Calculated properties

Calculations on Ni3As (Pm-3m, no. 221) with PBE yield a formation energy from the elements of -0.14 eV/atom. With r2SCAN, we obtain for PrPd2Au3 (Imm2, no. 44) a formation energy from the elements of -0.66 eV/atom. With PBE, we obtain for Cu3Au-type LiAu3 a formation energy from the elements of -0.37 eV/atom. With PBE, we obtain for NaPa2As3 (P-3m1) a formation energy from the elements of -0.86 eV/atom. Calculations on GdScPd (P-62m) with r2SCAN yield a formation energy from the elements of -0.59 eV/atom. Calculations on TaTe2Cl2 (P-1, no. 2) with r²SCAN+rVV10 yield a formation energy from the elements of -0.86 eV/atom. Calculations on Sr2CuO2Br (R-3m, no. 166) with r²SCAN+rVV10 yield a formation energy from the elements of -2.30 eV/atom. Calculations on RuIr2Si2 (P-3m1, no. 164) with r2SCAN yield a formation energy from the elements of -0.59 eV/atom. With r²SCAN+D4, we obtain for NbO2Br (P4mm) a formation energy from the elements of -2.34 eV/atom. Calculations on Gd3O4F (I-4m2, no. 119) with r2SCAN yield a formation energy from the elements of -3.67 eV/atom. Calculations on AcGaGe (P-3m1) with r2SCAN yield a formation energy from the elements of -0.79 eV/atom. Calculations on LaNi2Si2 (I4/mmm) with r²SCAN+rVV10 yield a formation energy from the elements of -0.79 eV/atom. With r2SCAN, we obtain for BaNiSn (Pnma, no. 62) a formation energy from the elements of -0.33 eV/atom. Calculations on pyrochroite Mn(OH)2 (P-3m1, no. 164) with r²SCAN+rVV10 yield a formation energy from the elements of -1.42 eV/atom. In experiments on it, the formation enthalpy is -695 kJ/mol (298 K). With r²SCAN+rVV10, we obtain for alpha-ZrNBr a formation energy from the elements of -1.90 eV/atom. Calculations on Y2Be2SiO7 (P2_1, no. 4) with LDA yield a formation energy from the elements of -3.48 eV/atom. With r2SCAN, we obtain for SrCdGeS4 (I-4) a formation energy from the elements of -1.13 eV/atom. Calculations on α-CdSO4 with PBE yield a formation energy from the elements of -1.34 eV/atom. In experiments on it, the formation enthalpy is -933.4 kJ/mol, or -1.612 eV/atom (single crystal, 298 K). With r²SCAN+rVV10, we obtain for Li3SrAlO4 (P1, no. 1) a formation energy from the elements of -2.67 eV/atom. With r2SCAN, we obtain for Ba3RhAs (P3m1, no. 156) a formation energy from the elements of -0.71 eV/atom. Calculations on Rb2ZrO2S (Cmcm) with r2SCAN yield a formation energy from the elements of -2.43 eV/atom. With r2SCAN, we obtain for AcCuO2 (R-3m, no. 166) a formation energy from the elements of -2.46 eV/atom. Calculations on Mg2V2O7 (C2/m, no. 12) with r2SCAN yield a formation energy from the elements of -2.77 eV/atom. Experimentally, Mg2V2O7 (triclinic, P-1) has a formation enthalpy of -2.672 eV/atom (298 K). Calculations on Cs2TlYF6 (Fm-3m, no. 225) with r2SCAN yield a formation energy from the elements of -3.34 eV/atom.